Calculated properties

HfPd8Zn2 in C2/m by DFT-r2SCAN → Drude plasma frequency 3.33 eV, rms electron group velocity at E<sub>F</sub> 3.32 ×10⁵ m/s, bulk resistivity × electron mean free path 18.4 ×10⁻¹⁶ Ω m², min. plasma freq. 2.75 eV, ħω_p (max) 3.99 eV, electrical resistivity times electron mean free path (ρ·λ) for transport along the best axis 15.5 ×10⁻¹⁶ Ω m²
Li<sub>2</sub>BaZn<sub>2</sub>Si<sub>2</sub> in #166 by DFT-r2SCAN → Drude plasma frequency 2.82 eV, rms electron group velocity at E<sub>F</sub> 4.67 ×10⁵ m/s, bulk resistivity × electron mean free path 31.1 ×10⁻¹⁶ Ω m², min. plasma freq. 2.12 eV, ħω_p (max) 3.12 eV, electrical resistivity times electron mean free path (ρ·λ) for transport along the best axis 25.9 ×10⁻¹⁶ Ω m²
Pt<sub>2</sub>AgB in #166 by DFT-r2SCAN → Drude plasma frequency 4.95 eV, rms electron group velocity at E<sub>F</sub> 7.16 ×10⁵ m/s, bulk resistivity × electron mean free path 16.2 ×10⁻¹⁶ Ω m², min. plasma freq. 4.90 eV, ħω_p (max) 5.05 eV, electrical resistivity times electron mean free path (ρ·λ) for transport along the best axis 15.0 ×10⁻¹⁶ Ω m²
Ta<sub>2</sub>Nb<sub>5</sub>Co<sub>6</sub> in #166 by DFT-r2SCAN → Drude plasma frequency 2.08 eV, rms electron group velocity at E<sub>F</sub> 1.57 ×10⁵ m/s, bulk resistivity × electron mean free path 19.8 ×10⁻¹⁶ Ω m², min. plasma freq. 1.77 eV, ħω_p (max) 2.21 eV, electrical resistivity times electron mean free path (ρ·λ) for transport along the best axis 17.4 ×10⁻¹⁶ Ω m²
MnFeRhSi in #216 by DFT-r2SCAN → Drude plasma frequency 2.24 eV, rms electron group velocity at E<sub>F</sub> 2.55 ×10⁵ m/s, bulk resistivity × electron mean free path 27.2 ×10⁻¹⁶ Ω m²
Sr3In3Ga2 in Cmcm by DFT-r2SCAN → Drude plasma frequency 2.62 eV, rms electron group velocity at E<sub>F</sub> 5.45 ×10⁵ m/s, bulk resistivity × electron mean free path 39.9 ×10⁻¹⁶ Ω m², min. plasma freq. 2.05 eV, ħω_p (max) 3.49 eV, electrical resistivity times electron mean free path (ρ·λ) for transport along the best axis 22.2 ×10⁻¹⁶ Ω m²
Pd<sub>7</sub>AuGe<sub>2</sub> in #139 by DFT-r2SCAN → Drude plasma frequency 4.91 eV, rms electron group velocity at E<sub>F</sub> 6.48 ×10⁵ m/s, bulk resistivity × electron mean free path 14.3 ×10⁻¹⁶ Ω m², min. plasma freq. 4.53 eV, ħω_p (max) 5.10 eV, electrical resistivity times electron mean free path (ρ·λ) for transport along the best axis 13.9 ×10⁻¹⁶ Ω m²
Zr2Ni3 in Fdd2 by DFT-r2SCAN → Drude plasma frequency 2.24 eV, rms electron group velocity at E<sub>F</sub> 2.16 ×10⁵ m/s, bulk resistivity × electron mean free path 22.6 ×10⁻¹⁶ Ω m², min. plasma freq. 1.89 eV, ħω_p (max) 2.42 eV, electrical resistivity times electron mean free path (ρ·λ) for transport along the best axis 19.3 ×10⁻¹⁶ Ω m²
La<sub>6</sub>ScSe<sub>8</sub> in #225 by r²SCAN+rVV10 → Drude plasma frequency 3.13 eV, rms electron group velocity at E<sub>F</sub> 4.77 ×10⁵ m/s, bulk resistivity × electron mean free path 26.4 ×10⁻¹⁶ Ω m²
Zr<sub>2</sub>NiRh in #11 by DFT-r2SCAN → Drude plasma frequency 3.92 eV, rms electron group velocity at E<sub>F</sub> 3.69 ×10⁵ m/s, bulk resistivity × electron mean free path 12.8 ×10⁻¹⁶ Ω m², min. plasma freq. 3.54 eV, ħω_p (max) 4.16 eV, electrical resistivity times electron mean free path (ρ·λ) for transport along the best axis 12.0 ×10⁻¹⁶ Ω m²
CaNi2Si3 in Cmcm by DFT-r2SCAN → Drude plasma frequency 2.30 eV, rms electron group velocity at E<sub>F</sub> 3.69 ×10⁵ m/s, bulk resistivity × electron mean free path 37.1 ×10⁻¹⁶ Ω m², min. plasma freq. 1.89 eV, ħω_p (max) 2.57 eV, electrical resistivity times electron mean free path (ρ·λ) for transport along the best axis 32.7 ×10⁻¹⁶ Ω m²
Ti<sub>6</sub>RhPd<sub>5</sub> in #71 by DFT-r2SCAN → Drude plasma frequency 4.19 eV, rms electron group velocity at E<sub>F</sub> 3.60 ×10⁵ m/s, bulk resistivity × electron mean free path 10.9 ×10⁻¹⁶ Ω m², min. plasma freq. 3.97 eV, ħω_p (max) 4.34 eV, electrical resistivity times electron mean free path (ρ·λ) for transport along the best axis 10.1 ×10⁻¹⁶ Ω m²
TaVRh in #38 by DFT-r2SCAN → Drude plasma frequency 2.28 eV, rms electron group velocity at E<sub>F</sub> 1.78 ×10⁵ m/s, bulk resistivity × electron mean free path 18.8 ×10⁻¹⁶ Ω m², min. plasma freq. 2.21 eV, ħω_p (max) 2.33 eV, electrical resistivity times electron mean free path (ρ·λ) for transport along the best axis 17.4 ×10⁻¹⁶ Ω m²
V4GeC2 in R-3m by DFT-r2SCAN → Drude plasma frequency 3.40 eV, rms electron group velocity at E<sub>F</sub> 2.86 ×10⁵ m/s, bulk resistivity × electron mean free path 14.3 ×10⁻¹⁶ Ω m², min. plasma freq. 3.06 eV, ħω_p (max) 3.56 eV, electrical resistivity times electron mean free path (ρ·λ) for transport along the best axis 12.5 ×10⁻¹⁶ Ω m²
Pt<sub>5</sub>Cu<sub>3</sub> in #166 by DFT-r2SCAN → Drude plasma frequency 6.67 eV, rms electron group velocity at E<sub>F</sub> 6.67 ×10⁵ m/s, bulk resistivity × electron mean free path 7.70 ×10⁻¹⁶ Ω m², min. plasma freq. 5.69 eV, ħω_p (max) 7.11 eV, electrical resistivity times electron mean free path (ρ·λ) for transport along the best axis 6.99 ×10⁻¹⁶ Ω m²
Li<sub>2</sub>PtSi<sub>3</sub> in #194 by DFT-r2SCAN → Drude plasma frequency 1.07 eV, rms electron group velocity at E<sub>F</sub> 4.56 ×10⁵ m/s, bulk resistivity × electron mean free path 214 ×10⁻¹⁶ Ω m², min. plasma freq. 1.01 eV, ħω_p (max) 1.16 eV, electrical resistivity times electron mean free path (ρ·λ) for transport along the best axis 210 ×10⁻¹⁶ Ω m²